Simulation summary

formula	space group	system	functional	remark	result
low-density a-InGaZnO4 model with ρ = 5.53 g·cm⁻³	-	O vacancy holding one H (charge 0; as H on metal; the missing O was bonded to 3 In and 1 Ga; nearest metals In at 1.9 Å, Zn at 2.1 Å, In at 2.3 Å, Ga at 3.0 Å and Ga at 3.5 Å)	HSE06	not checked against measurements; a learned potential made the glass	relative energy referenced to the average of the two adjacent charge states (if positive, not stable at any Fermi level) 1.40 eV
H⁺-consuming complexation of aqueous [Zr(OH)4(H2O)2] by NO3⁻ yielding [Zr(NO3)(OH)3(H2O)2] and H2O	-	ligand, in any protonation state: nitrate	ωB97M-V/SMD//B3LYP-D4 with 12 explicit outer waters	not checked against measurements, and ωB97M-V/SMD's mean absolute error on binding constants is 1.8 log units	log_10 K (25 °C) 1.1; ΔG°_rxn(25 °C) -6.4 kJ mol⁻¹
polar o-ZrO2 with 3.12% of the cations replaced by Sr and 1.56% of the O sites left vacant as compensation	-	(001) film, -3% biaxial strain, one Zr31SrO63 SQS	r2SCAN+rVV10	-	effective coordination number (ECN) of Sr 6.2; average bond distance of Sr to its bonded neighbors 2.425 Å; effective coordination number (ECN) of Zr 6.7; average bond distance of Zr to its bonded neighbors 2.120 Å; effective coordination number (ECN) of O 3.4; average bond distance of O to its bonded neighbors 2.120 Å
SiClCH2CHCH2* → CH2CHCH2* + SiCl* on Si-terminated PtSi(011) (lattice parameters b < a < c)	-	-	rev-vdW-DF2	this method missed its lab check; the barrier may be far too high, as the path may not begin at the reactant's lowest pose	energy barrier for the surface reaction from the adsorbed initial state 0.63 eV
NiSi	Pnma	freestanding 0.51-nm-thick (100)-oriented thin film, 8 atomic planes, Si termination top and bottom, bulk-truncated d_12(Si–Ni) = 0.87 Å, 300 K, I ∥ [001]	r2SCAN	not checked against measurements	ballistic conductance divided by width (G_b/W) 5.06 G₀/nm; area-normalized ballistic conductance 0.766 ×10¹⁵ S/m²; ballistic conductance per unit area relative to bulk 1.53; conductivity relative to bulk at the same constant relaxation time 0.963
gaseous MoMeF3⁻	-	quartet, anion of: trifluoro(methyl)molybdenum	r2SCAN-D4//ωB97X-D3(BJ)	-	E_el(doublet) − E_el(quartet) 0.36 eV
[Ru(C3H4N2)(H2O)5]³⁺ dissolved in water	-	octahedral, doublet, ligand bound by 1 ring N, protonated at ring N; ligand, in any protonation state: pyrazole	ωB97M-V/SMD//B3LYP-D4 with no outer waters	-	Ru charge in Knizia's intrinsic atomic orbital scheme 1.39 e; intrinsic atomic orbital charge on the pyrazole ligand 0.40 e; average intrinsic atomic orbital (IAO) charge per coordinated water molecule 0.24 e; IAO partial charge of the most positively charged hydrogen atom 0.458 e; spin population at the Ru center 0.89
β-Si3N4(0001) with 6.0 NH2 and 6.0 NH per nm²	-	band of the rock of NH2 bonded to Si (4 modes per cell) at the reacting site before the step N-H* + SiMe3(NMe2) → N-SiMe2(NMe2)* + CH4, 1.5 nm² cell	PBEsol	such values missed their lab check in r2SCAN+rVV10	harmonic freq. (intensity-weighted avg.) 866 cm⁻¹
Rb interstitial in a-SiO2	-	q = +1 e, averaged over the simulation cells	r2SCAN	a learned potential made the glass	Bader net charge q_B of Rb at the top of the migration barrier 0.91 e; total magnetisation at the diffusion saddle point 0 Bohr magnetons; shortest interatomic distance to Rb at the migration transition state 2.63 Å; saddle-point strain energy of the amorphous network during migration 0.62 eV
3C-SiC	-	B substituting for C (B(C)), charge -1, defect conc. 1E20 cm-3, w/o free-carrier scattering	HSE06 (partly with r2SCAN force constants) + T-matrix and Boltzmann transport	the same calculation in r2SCAN missed its lab check on dopants that give free carriers; the change in the bonds probably reaches beyond the atoms calculated	average phonon-defect scattering rate at 2 THz due to the mass difference only 0.00012 ns⁻¹; average phonon-defect scattering rate at 3 THz due to the mass difference only 0.00062 ns⁻¹; average phonon-defect scattering rate at 4 THz due to the mass difference only 0.0020 ns⁻¹; average phonon-defect scattering rate at 6 THz due to the mass difference only 0.012 ns⁻¹; average phonon-defect scattering rate at 8 THz due to the mass difference only 0.051 ns⁻¹; average phonon-defect scattering rate at 12 THz due to the mass difference only 0.083 ns⁻¹
a-In–Ga–Zn–O with cation ratio In:Ga:Zn = 5:1:3	-	O atom (bonded to 3 In; 2.99 Å from the defect) at interstitial H (charge +1; as a hydroxyl; nearest metals In at 2.5 Å, In at 2.7 Å, Zn at 2.8 Å, In at 2.9 Å and In at 3.0 Å)	r2SCAN	not checked against measurements; a learned potential made the glass; without the cell's charged background, about 0.2 eV higher per unit of positive charge; with the core hole its sign may differ	initial-state contribution to the O 1s binding energy shift from the average over O atoms in the defect-free film -0.29 eV; initial-state O 1s core-level binding energy shift relative to the same atom in the defect-free structure -0.03 eV
aqueous reaction of H3PO4 with B(OH)F-OSi(OH)3 (a model cluster for borosilicate glass) that breaks the B–O bond	-	associative pathway, 3 additional explicit waters, etchant concentration 1 mol/L	ωB97M-V/SMD//B3LYP-D4	this method missed its lab check; the change with temperature is unreliable	free energy of activation ΔG_act (80 °C, max. rise from reactants or any prior minimum) 55.4 kJ mol⁻¹; per-bond log10 TST rate (rate in s⁻¹) for 1 M etchant at T = 80 °C 4.7; free energy of activation ΔG_act (160 °C, max. rise from reactants or any prior minimum) 74.4 kJ mol⁻¹; per-bond log10 TST rate (rate in s⁻¹) for 1 M etchant at T = 160 °C 4.0